DFT results

trigonal FeCo₃(10-10) surface (P-3m1), thickness t = 10.6 Å by DFT (PBEsol) (remark: doubtful) => γ_surf 2.85 J/m²
hexagonal silver fluoride (AgF) (P6₃/mmc), (10-10) slab, thickness t = 7.9 Å by PET-MAD-S 1.6 (machine-learned potential) => γ_surf 0.42 J/m²